Calculated properties

Within HISS, a (001)-oriented B19 MoRh surface (19.1-Å-thick slab) is found to have a work function of 4.78 eV.
Within HSE06, Cd3Hg2Te5 (No. 44) is found to have a volume of 35.3 Å³ per atom.
Within r²SCAN, a (110)-oriented Ca2AgIn surface (No. 225) (10.5-Å-thick slab) is found to have a density of states within about 0.2 eV of the Fermi level of 0.665 states/eV per atom.
LiTaO2 (No. 194) was studied in SevenNet-0 (machine-learned potential), where its shear modulus (Hill average) equals 56.34 GPa, its Young's modulus (Hill average) equals 151.5 GPa, its elastic constant C11 equals 273.2 GPa, its elastic constant C12 equals 171.5 GPa, its elastic constant C13 equals 76.28 GPa and its elastic constant C33 equals 280.4 GPa.
I substituting for S (site 2 of 2) in Cd2Zn2S3Se (Amm2) (1 in 12) was studied in HSE06, where its calculated widest gap near the Fermi level equals 1.855 eV and its calculated gap between filled and empty levels equals 0.000 eV.
Within HISS, YIrZn (No. 157) is found to have a density of states within about 0.4 eV of the Fermi level of 0.368 states/eV per atom.
W5MoAlNi (No. 25) was studied in r²SCAN, where its density of states within about 0.4 eV of the Fermi level equals 0.615 states/eV per atom, its shear modulus (Hill average) equals 145.7 GPa, its Young's modulus (Hill average) equals 371.8 GPa, its energy of mixing from W5MoAl2 and W5MoNi2 in the P-4m2 structure equals 1.435 meV/atom, its Poisson's ratio (Hill average) equals 0.276 and its longitudinal speed of sound in a polycrystal equals 5.552 km/s.
Within r²SCAN, AlVO4 (No. 216) is found to have a lattice constant a of 7.950 Å.
Br_Te in La2BiTe (No. 166) (1/7 substitution) was studied in BLYP, where its density of states within about 0.4 eV of the Fermi level equals 0.577 states/eV per atom.
a (100)-oriented Ti3TaW4 surface (No. 35) (7.9-Å-thick slab) was studied in PBEsol, where its work function equals 3.92 eV.
Ge_Ga⁰ in LaZn2GaGe (No. 129) (40-atom cell, μi = μi(pure element)) was studied in r²SCAN+D3(BJ)-ATM+SOC, where its formation energy equals 0.40 eV.
Cu2Ni2Zn4SiGe (P2/m) was studied in r²SCAN-L, where its calculated band gap equals 0.00 eV.